First-principles data

Within rMS-RPBEl, Ca2GeS4 [Fddd, #70] is found to have a calculated minimum direct band gap of 2.572 eV.
Within SG4, PdAu2In6 [Immm, #71] (remark: doubtful: it includes the strain energy of another functional's geometry) is found to have a ΔEf of -0.3 eV per atom.